- Zr2Ga (I4/mcm), (112)-oriented surface: r2SCAN workfunction 3.53 eV
- CaPt2B (P6_222), (11-22)-oriented surface: r2SCAN workfunction 3.81 eV
- ZrWTc2 (Fm-3m), (331)-oriented surface: r2SCAN workfunction 3.99 eV
- Sc2NbNi9 (P4/mmm), (112)-oriented surface: r2SCAN workfunction 4.23 eV